First-principles data

[Cu(C4H4NO2)(H2O)] in aqueous solution, linear, singlet, ligand bound by 1 amide N; ligand, in any protonation state: succinimidate by ωB97M-V/SMD//B3LYP-D4 with no outer waters → Wiberg bond order from Cu to the ligand's amide N 0.32, Wiberg index of the copper–water bond 0.18